Calculated properties

When the (11-20) surface of Au2SnSb2 (R-3m) (film thickness 8.2 Å) is calculated with HSE (remark: doubtful: it includes the strain energy of another functional's geometry), the surface energy σ is 0.48 J/m2.

When the (001) surface of Ti6AuGa5 (Immm) (11.8 Å film) is calculated with LDA (remark: doubtful: it includes the strain energy of another functional's geometry), the surface energy σ is 1.92 J/m2.

We ran r²SCAN on the (010) surface of wolframite-type magnesium molybdate (film thickness 17.1 Å) and found that its surface energy σ is 0.58 J/m2.

We ran PET-OMat-S (machine-learned potential) on the (10-10) surface of LaScNi2Ga2 (P-3m1) (film thickness 7.4 Å) (remark: doubtful: the cells may differ in a second way, such as a distortion that only some of them made, so their differences needn't come from the stated change) and found that its surface energy σ is 1.02 J/m2.

When the (110) surface of Ni3B (I-4) (11.8 Å film) is calculated with SevenNet-0 (machine-learned potential), the surface energy σ is 1.64 J/m2.

When the (10-10) surface of YNi2CuGa4 (R-3m) (film thickness 5.8 Å) is calculated with N12 (remark: doubtful: it includes the strain energy of another functional's geometry), the surface energy σ is 1.54 J/m2.

When the (11-20) surface of ScPo (P63/mmc) (6.0 Å film) is calculated with r2SCAN+D3(BJ), the surface energy σ is 0.57 J/m2.

When the (10-10) surface of AuPd2InSn2 (P-3m1) (film thickness 15.9 Å) is calculated with optB88-vdW (remark: doubtful: it includes the strain energy of another functional's geometry), the surface energy σ is 0.42 J/m2.

When the (100) surface of TiAgIn (C2/m) (film thickness 21.4 Å) is calculated with HSE12 (remark: doubtful: it includes the strain energy of another functional's geometry), the surface energy σ is 1.07 J/m2.

We ran PET-MAD-S 1.6 (machine-learned potential) on the (100) surface of BeCN2 (I-4m2) (film thickness 14.8 Å) and found that its surface energy σ is 0.37 J/m2.

When the (110) surface of Cd2OSe (I-42d) (film thickness 5.9 Å) is calculated with r²SCAN, the surface energy σ is 0.55 J/m2.

We ran MACE-MPA-0 (machine-learned potential) on the (11-20) surface of SrZn2P2 (P-3m1) (film thickness 8.1 Å) and found that its surface energy σ is 0.73 J/m2.

When the (100) surface of BaAs3 (P21/c) (film thickness 12.9 Å) is calculated with r²SCAN, the surface energy σ is 0.39 J/m2.

When the (010) surface of NbMoAl6 (C2/m) (film thickness 5.8 Å) is calculated with GGA-PBEsol, the surface energy σ is 2.03 J/m2.

We ran MACE-MPA-0 (machine-learned potential) on the (110) surface of Ti2WNi (P4/mmm) (film thickness 8.8 Å) and found that its surface energy σ is 2.12 J/m2.

When the (10-10) surface of Sr2MgS3 (P-3m1) (film thickness 3.5 Å) is calculated with LDA (remark: doubtful: it includes the strain energy of another functional's geometry), the surface energy σ is 1.13 J/m2.

When the (100) surface of Pd2Au3In8 (Cmmm) (film thickness 9.2 Å) is calculated with r²SCAN, the surface energy σ is 0.58 J/m2.

When the (100) surface of SrCuZn3 (Cmcm) (6.0 Å film) is calculated with HSEsol (remark: doubtful: it includes the strain energy of another functional's geometry), the surface energy σ is 0.85 J/m2.

When the (11-20) surface of RuIrNi2Al4 (R-3m) (film thickness 10.4 Å) is calculated with LDA (remark: doubtful: it includes the strain energy of another functional's geometry), the surface energy σ is 2.15 J/m2.

When the (100) surface of In3Ga2As5 (C2) (18.7 Å film) is calculated with mBEEF (remark: doubtful: it includes the strain energy of another functional's geometry), the surface energy σ is 0.93 J/m2.

When the (001) surface of K2CdSnS4 (I-42m) (film thickness 10.1 Å) is calculated with r2SCAN+D3(BJ), the surface energy σ is 1.01 J/m2.

We ran HSE on the (11-20) surface of CaSb (R3m) (film thickness 9.7 Å) (remark: doubtful: it includes the strain energy of another functional's geometry) and found that its surface energy σ is 0.71 J/m2.

We ran r2SCAN+SOC on the (101) surface of TiNb2Ga4 (I4/mmm) (8.4 Å film) (remark: doubtful: it includes the strain energy of another functional's geometry) and found that its surface energy σ is 1.64 J/m2.

We ran MACE-MPA-0 (machine-learned potential) on the (101) surface of ordered Hf0.5Ti1.5Mn (P4/mmm) (film thickness 11.4 Å) and found that its surface energy σ is 1.98 J/m2.

We ran vdW-DF-cx on the (11-20) surface of YCuS2 (P3m1) (film thickness 7.7 Å) (remark: doubtful: it includes the strain energy of another functional's geometry) and found that its surface energy σ is 0.92 J/m2.

We ran GGA-PBEsol on the (100) surface of Ti5Sn (Cmmm) (film thickness 4.0 Å) and found that its surface energy σ is 1.77 J/m2.

We ran GGA-PBEsol on the (11-20) surface of CaZn (R-3m) (6.5 Å film) and found that its surface energy σ is 0.79 J/m2.

We ran r²SCAN on the (100) surface of InGa2As2Sb (Imm2) (film thickness 8.4 Å) and found that its surface energy σ is 0.52 J/m2.

We ran r2SCAN+SOC on the (100) surface of Zr2Ta2WC5 (C2/m) (film thickness 4.6 Å) (remark: doubtful: it includes the strain energy of another functional's geometry) and found that its surface energy σ is 3.63 J/m2.

When the (11-20) surface of Hf2AlN (R-3m) (film thickness 4.7 Å) is calculated with SevenNet-0 (machine-learned potential), the surface energy σ is 1.84 J/m2.

When the (110) surface of La4GeP2 (Cmcm) (film thickness 8.1 Å) is calculated with GGA-PBEsol, the surface energy σ is 1.09 J/m2.

We ran r²SCAN on the (010) surface of Ag2CdSiSSe3 (Cm) (film thickness 8.2 Å) and found that its surface energy σ is 0.40 J/m2.